First-principles data

| Crystal | Space group | Theory | Volume [Å³/atom] |
|---|---|---|---|
| Mg4Te3Se | R3m | r2SCAN+rVV10 | 31.4 |